DFT results

Within r2SCAN, Gd4CuHf2O12 (P-1) is found to have a net magnetic moment μ of 0.1 μ_B/atom.
Li3Mg2TaO6 (#70) was studied in r2SCAN, where its net magnetic moment μ equals 0.0 μ_B/atom.